When Pd2Se3Tl in P-3m1 is calculated with hybrid DFT (HSE06), the theoretical min. direct gap is 0.43 eV. We ran DFT (r2SCAN) on stannous selenide (SnSe) in Ama2 and found that its hole effective mass in the heaviest direction is 1.62 m0, its energy separation between the highest and second-highest valence bands at the VBM k-point is 1.26 eV, its minimum energy separation to the next conduction band for states near the CBM is 2.25 eV, its minimum splitting between the top two valence bands near the VBM is 0.69 eV and its averaged effective mass of the heavier carrier type (electron or hole) is 0.30 m0. Experiment gives SnSe (orthorhombic, distorted NaCl, Pnma) a hole mass of 0.15 m_e. We ran DFT (r2SCAN) on F2KN3P2 in P321 and found that its density is 2.89 g cm⁻³, its energy above the convex hull of competing phases is 11 meV/atom and its cohesive energy per atom is 4.47 eV per atom. When KPt2Sn2 in P4/nmm is calculated with r2SCAN+rVV10, the theoretical electronic band gap is 0.00 eV.